First-principles data

Within HSE06, a silicon-on-hafnium substitution adjacent to a carbon-on-oxygen substitution in polar orthorhombic hafnium(IV) oxide (space group Pca21) is found to have a defect magnetic moment μ in the q = +4 state of 0 μB, a defect magnetic moment μ in the q = +2 state of 0 μB, a defect magnetic moment μ in the q = +1 state of 1 μB and a defect magnetic moment μ in the q = -2 state of 0 μB. A carbon-on-gallium substitution adjacent to a boron-on-gallium substitution in gallium mononitride was studied in HSE06, where its defect magnetic moment μ in the q = +2 state equals 1 μB and its defect magnetic moment μ in the q = +1 state equals 0 μB. Within HSE06, Ga vacancy in β-Ga2O3 (space group C2/m) (remark: v_Ga(+2) can rearrange into a lower defect; the host may rearrange around v_Ga(+2); v_Ga can rearrange into a lower defect; another spin is within 0.1 eV) is found to have a defect magnetic moment μ in the q = +2 state of 3 μB. Within HSE06, a tin-on-zinc substitution adjacent to an aluminum-on-zinc substitution in zinc monoxide is found to have a defect magnetic moment μ in the q = +3 state of 0 μB and a defect magnetic moment μ in the q = +1 state of 0 μB.